First-principles data

With r²SCAN+U, we obtain for InV7O18 in P-1 an E_f of -2.3 eV atom⁻¹.